First-principles data

orthorhombic GeN2Zn (ε_biax = +1.2% in the (010) plane) was studied in SevenNet-0 (machine-learned potential), where its strain energy equals 3.079 meV per atom and its mean in-plane normal stress in the tension-positive convention equals 3.476 GPa.
Ba2O6TiZr (space group P4mm) ((110)-plane biaxial strain: -3%, cell clamped out of plane) was studied in PET-OMAD-S (machine-learned potential), where its strain energy equals 28.33 meV per atom and its mean in-plane normal stress in the tension-positive convention equals -12.05 GPa.
Within r2SCAN+rVV10, B2Fe2Y (space group I4/mmm) (remark: doubtful: it includes the strain energy of another functional's geometry) is found to have an E_f of -0.33 eV per atom.
Within DFT-PBE, AuGaSSe (space group R3m) is found to have a density ρ of 8.130 g cm⁻³, a mean nearest-neighbour distance of 2.642 Å, an a-axis lattice constant of 3.779 Å, a c of 18.71 Å and an average Ga-site bond length (6 nearest neighbors) of 2.635 Å.
YSc2N3 (space group P-3m1) was studied in DFT-PBEsol, where its cell volume per atom equals 12.2 Å³/atom.
AsGa4P3 (space group Cm) was studied in PET-OMAD-S (machine-learned potential), where its cell volume per atom equals 20.7 Å³/atom.
Within DFT-PBEsol, a sheet of CuSnO2 (+0.75% biaxial strain in its plane) is found to have a strain energy of 1.248 meV per atom and an average in-plane stress (tensile positive) of 0.819 N/m.
Within PET-OMAD-S (machine-learned potential), GaSbZn6 (space group P-6m2) (remark: without LO-TO splitting) is found to have a highest Γ-point phonon frequency of 199 cm^-1.